DD-PBE0 on HSE06 geometries gives Hg on a lattice site in carbon (C) (Fd$\bar{3}$m) (charge 0, spin 1, about C2v symmetry, nucleus: Hg with 4 C at 1.91 to 1.96 Å, part of the defect, 1.96 Å from the atom with the most spin) (remark: the isotropic part lacks core polarization) a Fermi contact hyperfine coupling of ¹⁹⁹Hg of -803 MHz and an anisotropic ¹⁹⁹Hg hyperfine constant b (A∥ = a + 2b) of -164 MHz.
r2SCAN on HSE06 geometries gives Hg replacing Ga in beta-gallium(III) oxide (C2/m) (charge 0, spin 1/2, on the Ga site with 6 O at a mean 2.00 Å, about C1 symmetry, nucleus: Hg with 6 O at 2.10 to 2.40 Å, part of the defect and with the most spin) (remark: the isotropic part lacks core polarization) a Fermi contact hyperfine coupling of ¹⁹⁹Hg of -1417 MHz and an anisotropic ¹⁹⁹Hg hyperfine constant b (A∥ = a + 2b) of -150 MHz.